4H-CSi, Ca_Si center, 4H polytype, charge -1, spin 1/2, on the quasi-cubic site of Si, about Cs symmetry, nucleus: Si with 4 C at 1.86 to 1.90 Å, 1.86 Å from the atom with the most spin, mean of 3 alike / r²SCAN on HSE06 geometries (remark: the isotropic part lacks core polarization) / Si-29 contact hyperfine constant 25.7 MHz / axial spin-dipolar term b of the ²⁹Si A-tensor (A∥ = a_iso + 2b) 0.52 MHz
diamond cubic Si (Fd-3m), Au on Si's site next to interstitial Li, charge 0, spin 1, about C3v symmetry, nucleus: Si with 4 Si at 2.33 to 2.35 Å, 6.11 Å from the atom with the most spin, mean of 3 alike / HSE06 (remark: the ground state is unsure; the isotropic part lacks core polarization) / Si-29 contact hyperfine constant -6.23 MHz / axial spin-dipolar term b of the ²⁹Si A-tensor (A∥ = a_iso + 2b) -1.64 MHz